{"compound": "ordered Hg0.125Zn0.875Se0.125Te0.875", "space_group": "Pm", "system": "neutral Zn-site vacancy (V_Zn) (site 2 of 7), 32 atoms per supercell", "method": "r2SCAN+D3(BJ)", "calculated largest energy gap near the Fermi level [eV]": 1.232, "calculated energy separation between the highest filled and lowest empty states [eV]": 0.000}
{"compound": "Hf2S3Se", "space_group": "P3m1", "system": "neutral S vacancy (site 3 of 3), 24-atom cell", "method": "HSE12", "remark": "doubtful", "calculated largest energy gap near the Fermi level [eV]": 0.652, "net magnetic moment of the simulation cell (spin only) [μB]": 0.500, "largest local spin magnetic moment μ_spin [μB]": 0.041}
{"compound": "SrCu2B2O6", "space_group": "I4/mcm", "method": "HSEsol", "remark": "not the ground state; doubtful", "calculated largest energy gap near the Fermi level [eV]": 3.191}
{"compound": "ordered CuGa0.5Al0.5SSe", "space_group": "C2", "system": "substitutional Hg on the Cu site (Hg_Cu) (site 2 of 2), 1 out of 10", "method": "PBEsol", "calculated largest energy gap near the Fermi level [eV]": 0.620, "calculated energy separation between the highest filled and lowest empty states [eV]": 0.000}